First-principles data

According to revPBE+D3(BJ), In6C3Te2S (space group Cm, no. 8) has a ΔHf of 0.42 eV atom⁻¹.
According to DFT (LDA), a Sb dopant on a Ti site (SbTi) in Ti3Si3N8 (space group P-6, no. 174) (site fraction 1/6) (remark: doubtful: it includes the strain energy of another functional's geometry) has a substitution energy E_sub of 6.54 eV.
According to r²SCAN+D3(BJ), H4SnN2F2 (space group C2/m, no. 12) has an average interlayer distance d of 4.743 Å.
At the DFT-r2SCAN level, a (110) film of CdSe (about 9 Å thick, with S for the outermost Se) shows an IP of 6.14 eV.